Calculated properties

Within rev-vdW-DF2, Pt(MeCp)Me3 adsorbed on bare θ-TaN(0001), ending in Ta (adsorbed as the whole molecule, 1.12 per square nanometre) (remark: partly dissociated, with a bond stretched by over 18%; the surface is metastable, as it has a lower form; at best metastable, as a reacted form is lower in r2SCAN+rVV10) is found to have a min. d(C–Ta), adsorbate C to surface Ta of 2.12 Å.
polar Pca2₁ ZrO2 with cation-site fractions of 12.5% In and 12.5% Ta (fully relaxed, one Zr24In4Ta4O64 SQS, uniform shift-across (SA) switching path through Pbcm, O passing through the cation planes) was studied in LDA (remark: not checked against measurements), where its polarization reversal barrier equals 125.9 meV per formula unit, its relative energy of the reversed state (initial state = 0, dopants not redistributed) equals 1.3 meV per formula unit and its Ps = ΔP/2 along the c axis equals 67.0 μC/cm2.
t-phase (P42/nmc) ZrO2 with Gd and Sc dopants on 3.12% and 3.12% of the cation sites and compensating vacancies on 1.56% of the O sublattice (unstressed, disorder represented by a single Zr30GdScO63 quasirandom cell) was studied in r²SCAN+rVV10 (remark: this method missed its lab check), where its ΔE vs. Pca2_1 equals -1.1 meV per formula unit.
An H on metal at an O vacancy holding one H (charge -1; with two electrons trapped on metals) in amorphous InGaZnO4 of low density (4.75 g/cm³) was studied in HSE06 on r²SCAN geometries (remark: such values missed their lab check, which had only other elements; a learned potential made the glass; some sites may ionize in a larger cell; some sites aren't minima in HSE06; some sites include a lasting rearrangement of the glass; most sites are probably less stable than at charge +1), where its size of the quadrupole coupling C_Q of ²H (mean over the 4 sites where it's bonded to 1 In and 1 Ga) equals 0.080 MHz and its size of the quadrupole coupling C_Q of ²H (mean over the 3 sites where it's bonded to 1 In and 1 Zn) equals 0.065 MHz.
Within harmonic transition-state theory on RPBE//rev-vdW-DF2, CH3CH2CH2CH2(ads) → CH3CH2CHCH2(ads) + H(ads) on the Rh(211) surface is found to have a log10(kf/s⁻¹) at 200 °C of 11.5, a log10(kf/s⁻¹) at 300 °C of 11.7, a log10(kf/s⁻¹) at 400 °C of 11.9 and a base-10 logarithm of the per-site reverse rate constant in s⁻¹ at 300 °C and unit coverages of 8.1.
Within transition-state theory on r²SCAN-D4//ωB97M-V, the gas-phase reaction MoO2HF → MoO2 + HF (remark: not checked against measurements; the saddle lies below the separated products; the program warned about an electronic state; the products need a change of spin) is found to have a log10 k_uni (s⁻¹) in the high-pressure limit at 200 °C of -18.0, a log10 k_uni (s⁻¹) in the high-pressure limit at 300 °C of -12.5 and a log10 k_uni (s⁻¹) in the high-pressure limit at 400 °C of -8.6.
Within r²SCAN+rVV10, polar Pca2₁ HfO2 with cation-site fractions of 6.25% Sc and 6.25% Nb (unstressed, disorder represented by a single Hf28Sc2Nb2O64 quasirandom cell) is found to have a mean Z* of Sc of 4.02 e, a mean Z* of Hf of 5.23 e, a mean Z* of Nb of 6.16 e and a mean Z* of O of -2.61 e.
the first intermediate in the aqueous cleavage of the Si-N bond of SiF2-NH in the ring SiF2NH(SiH2NH)2 (a cluster model of silicon nitride) by HF with H3O⁺ (3 further explicit waters, etchant at 1 mol/L, its parts already together, associative path; at this point: adduct) was studied in B3LYP-D4/C-PCM, where its length of the Si–N bond to the leaving group equals 1.756 Å.
wurtzite GaN with Sc on 8.33% of the cation sites ((0001) film at -3% biaxial strain, one quasi-random Ga44Sc4N48 cell, single domain) was studied in r²SCAN+rVV10 (remark: not checked against measurements), where its elastic modulus C11 equals 382 GPa, its elastic modulus C12 equals 178 GPa, its elastic modulus C13 equals 123 GPa, its elastic modulus C33 equals 424 GPa and its elastic modulus C44 equals 80 GPa.
the dissociation of adsorbed cyclo[CH(SiH2)CHCHCHCH] into adsorbed Cp and SiH2 on the Ni-terminated (100) surface of δ-Ni2Si (lattice parameters b < a < c) was studied in harmonic transition-state theory on RPBE//rev-vdW-DF2 (remark: no saddle, as the path falls straight to the products), where its log10(kf/s⁻¹) at 200 °C equals 7.2, its log10(kf/s⁻¹) at 300 °C equals 8.5, its log10(kf/s⁻¹) at 400 °C equals 9.3 and its base-10 logarithm of the per-site reverse rate constant in s⁻¹ at 300 °C and unit coverages equals 8.6.
a Bi monomer on bare AlN(10-10) (unreacted on the surface) was studied in rev-vdW-DF2 (remark: the same calculation in r2SCAN+rVV10 missed its lab check), where its adatom binding energy Eb, free-atom reference (positive = bound) equals 2.19 eV.
Within r²SCAN on r²SCAN+rVV10 geometries, a Hf atom (bonded to 4 O, and to 2 O of the surface) of intact adsorbed Hf(OMe)4 on α-cristobalite SiO2(101) with 4.9 single silanols per nm² (coverage 0.61 per nm²) is found to have a Bader effective charge of hafnium in the ground state of 2.61 e, a QTAIM charge of Hf in the presence of the core hole, including the hole's charge of 2.76 e and an extra electrons in the adsorbate's Bader volumes with the core hole relative to the ground state (overestimate of charge transfer) of 0.14.
the gas-phase dissociative ionization e⁻ + IrCp(CO)(PMe3) → IrCp(CO)⁺ + PMe3 + 2 e⁻ was studied in PBE0-D3(BJ)//ωB97X-D3(BJ) (remark: not checked against measurements), where its thermochemical reaction threshold ΔE(0 K) equals 10.13 eV.
Within ωB97M(2)//PBE0-D3(BJ), the gas-phase reaction GaH3 + H2S → GaH2(SH) + H2 (remark: not checked against measurements) is found to have a reaction enthalpy at 298 K of -84.6 kJ mol⁻¹.
wurtzite AlN with In on 8.33% of the cation sites and Y on 8.33% of the cation sites (stress-free, one quasi-random Al40In4Y4N48 cell) was studied in r²SCAN+rVV10, where its average Bader charge of Al equals 2.49 e, its average Bader charge of In equals 1.55 e, its average Bader charge of Y equals 1.96 e and its average Bader charge of N equals -2.37 e.
Within r2SCAN, R3m-phase InGaZnO4 doped on the In site at Al/(Al + In) = 25 at.% (3.1×10²¹ Al atoms/cm³) (crystal with Ga and Zn in separate layers, periodic array of neutral dopants, at the undoped r2SCAN lattice, site symmetry 3m) (remark: not checked against measurements) is found to have an average distance from Al to its nearest neighbors of 2.006 Å, a shortest distance from Al to an atom in its first coordination shell of 2.002 Å, a d_max(Al–NN) of 2.011 Å, a distance of Al from the ideal lattice position of 0.01 Å and a ⟨dNN⟩ of the replaced atom in the pure host of 2.188 Å.
Within r²SCAN+rVV10//rev-vdW-DF2, the reaction W(CH3)3(CH)* → W(CH3)2(CH)* + CH3* on W(110) (remark: this method puts whole depositions too far uphill) is found to have a reaction energy with each species adsorbed separately of -0.81 eV.
Within r2SCAN, substitutional selenium (SeSi) in diamond cubic silicon (Fd-3m, #227) (M_tot = 0 μ_B at q = +2, M_tot = 1 μ_B at q = +1) (remark: such values missed their lab check) is found to have a reorganisation energy λ for q = +2, starting at the q = +1 equilibrium geometry of 0.03 eV, a Huang–Rhys factor for lattice relaxation after the charge-state change +1 → +2, evaluated in charge state +2 of 0.71, an effective phonon energy at charge +2, +2/+1 configuration coordinate of 37 meV, a reorganisation energy λ for q = +1, starting at the q = +2 equilibrium geometry of 0.03 eV, a Huang–Rhys factor for lattice relaxation after the charge-state change +2 → +1, evaluated in charge state +1 of 0.71 and an effective phonon energy at charge +1, +2/+1 configuration coordinate of 37 meV.
Within transition-state theory on r²SCAN-D4//PBE0-D3(BJ), the gas-phase reaction RuCpEt(CO)2 + H2O → RuCp(OH)(CO)2 + C2H6 (remark: not checked against measurements; the barrier from the reactants' complex may be much higher) is found to have a common logarithm of the pseudo-unimolecular rate constant in s⁻¹ at 200 °C with the co-reactant at 100 Pa of -18.2, a common logarithm of the pseudo-unimolecular rate constant in s⁻¹ at 300 °C with the co-reactant at 100 Pa of -14.6 and a common logarithm of the pseudo-unimolecular rate constant in s⁻¹ at 400 °C with the co-reactant at 100 Pa of -12.1.
Within ωB97X-D3(BJ), an intermediate complex in the gas-phase protolytic reaction between NbBr5 and N2H4 forming Nb(NH2NH)Br4 and HBr (singlet state, with the old H-N and the new Nb-N as its only reacting bonds) is found to have a Nb-Br bond length (bond that breaks during the reaction) of 4.13 Å, a Mayer bond order (MBO) of the Nb–Br bond cleaved during the reaction of 0.06, a H-N bond length (bond that breaks during the reaction) of 1.07 Å, a Mayer bond order (MBO) of the H–N bond cleaved during the reaction of 0.78, a Nb–N distance (bond formed in the reaction) of 2.17 Å and a Mayer bond order (MBO) of the Nb–N bond created during the reaction of 1.26.
A Ga atom (bonded to 5 O; 2.70 Å from the defect) at interstitial H (charge -1; as a hydroxyl; nearest metals Ga at 2.5 Å, Ga at 2.5 Å, Ga at 2.6 Å, Ga at 2.7 Å and Ga at 2.7 Å) in amorphous Ga2O3 was studied in r2SCAN (remark: such values missed their lab check; a learned potential made the glass; metals trap two of the electrons, and in HSE06 such forms are almost never as stable as charge +1; includes a lasting rearrangement of the glass), where its C_Q(⁷¹Ga) equals 9.8 MHz and its EFG asymmetry parameter η equals 0.13.
wurtzite-type Al0.75Sc0.25N doped with magnesium on 4.17% of the cation sites and oxygen on 4.17% of the anion sites (unstressed, disorder represented by a single Al34Sc12Mg2N46O2 quasirandom cell) was studied in PBEsol (remark: the same calculation in r2SCAN+rVV10 missed its lab check), where its thickness-extensional coupling factor squared, k_t² equals 19.8 %.
Within r²SCAN + SOC + Boltzmann transport with a constant mean free path, Mg2Ir5ZnB2 (P4/mbm, #127) (crystal structure from r2SCAN) (remark: the same calculation in r2SCAN missed its lab check; so anisotropic that a polycrystal's value can lie far from the mean) is found to have an effective carrier density derived from the magnitude of the averaged Hall coefficient at 295 K of 2.63 ×10²² cm⁻³ and a 295 K Hall mobility per nm of MFP of 1.61 cm²/Vs.
Within PBE0-D3(BJ)//ωB97X-D3(BJ), cleavage of the GeHF2–F bond in gas-phase GeHF3 (remark: not checked against measurements) is found to have a bond dissociation energy at 0 K of 5.28 eV.
Within r²SCAN ΔSCF, a metal with a share of the trapped electrons at an O vacancy holding one H (charge -1; with two electrons trapped on metals) in amorphous indium gallium oxide with an atomic In:Ga ratio of 3:1 (remark: not checked against measurements; a learned potential made the glass; without the cell's charged background, about 0.2 eV higher per unit of positive charge; most sites may ionize in a larger cell; some sites include a lasting rearrangement of the glass; most sites are probably less stable than at charge +1) is found to have an In 3d XPS binding-energy shift from the element's average in the defect-free film (mean over 11 In-occupied sites) of -0.44 eV, a minimum In 3d core-level binding-energy shift over 11 In sites (relative to the In mean in the defect-free film) of -0.79 eV and an In 3d core-level binding energy shift relative to the In average in the defect-free film (maximum over 11 sites where the atom is In) of 0.25 eV.
Vacancy-mediated migration of tungsten in diniobium nitride (P-31m, #162) (substitutional on the Nb site, paired with V_Nb) was studied in RPBE on r²SCAN geometries (remark: the same calculation in r2SCAN missed its lab check), where its activation energy of diffusion at a fixed vacancy concentration equals 3.25 eV.
NaCl-type Ga0.75Sc0.25N with La substituting 2.08% of the cations (unstressed, disorder represented by a single Ga35Sc12LaN48 quasirandom cell) was studied in HSE06 on r²SCAN+rVV10 geometries (remark: not checked against measurements), where its ΔEv relative to wurtzite (anion alignment) equals 0.73 eV and its CBM relative to wurtzite CBM (aligned at the anions) equals -0.40 eV.
Within LAK on r²SCAN geometries, an O atom (bonded to 1 Ga and 3 Zn; 2.76 Å from the defect) at an O vacancy (charge +2; the missing O was bonded to 2 Ga and 2 Zn; nearest metals Zn at 2.4 Å, Ga at 2.4 Å, Zn at 2.5 Å, Ga at 3.0 Å and Zn at 3.1 Å) in amorphous multicomponent oxide with In, Ga and Zn cations in a mole ratio of 1:3:6 (remark: such values missed their lab check; a learned potential made the glass; the sign means little, as η is near 1) is found to have a NQCC C_Q for ¹⁷O of -2.79 MHz.
Within rev-vdW-DF2, the reaction RuOF4(g) + 1/3 Al(CH3)3(g) → Ru(s) + 1/3 AlF3(g) + CF2O(g) + H2(g) + HF(g) (remark: this method missed its lab check, putting depositions too far uphill) is found to have an electronic contribution to the reaction energy of -3.87 eV, a reaction free energy ΔG(T = 200 °C, pi = 1 bar for each gas) of -5.17 eV, a reaction free energy ΔG(T = 300 °C, pi = 1 bar for each gas) of -5.41 eV and a reaction free energy ΔG(T = 400 °C, pi = 1 bar for each gas) of -5.64 eV.
A Zn atom (bonded to 4 O; 3.58 Å from the defect) (the lower in coupling of 2 such) at interstitial H (charge -1; as H on metal; nearest metals Zn at 1.7 Å, Zn at 1.7 Å, Zn at 2.6 Å, Zn at 2.6 Å and Zn at 2.7 Å) in amorphous indium zinc oxide with an atomic In:Zn ratio of 1:3 was studied in LAK on r²SCAN geometries (remark: such values missed their lab check; a learned potential made the glass; usually not the lowest form at this charge; the sign means little, as η is near 1), where its C_Q (e²qQ/h) of ⁶⁷Zn equals -23.4 MHz.
Within DD-PBE0, amorphous In2O3 containing an Cl_i defect (at a site hosting a chloride anion at q = -1, Cl coordinated to two In (2.46 Å, 2.83 Å), EF = EC, ½Cl2 reference) (remark: a learned potential made the glass; not checked against measurements; one site in one model; includes a lasting rearrangement of the glass) is found to have a formation energy of the defect in the -1 charge state of -1.32 eV.
Within RPBE on rescaled r²SCAN geometries, a freestanding [110]-oriented nanowire, 0.94 nm in diameter, of nickel monoaluminide (Pm-3m, #221) (wire stoichiometry Al12Ni12, 24 atoms in the 1D unit cell) (remark: this method missed its lab check on elements' work functions) is found to have a Φ of 4.23 eV.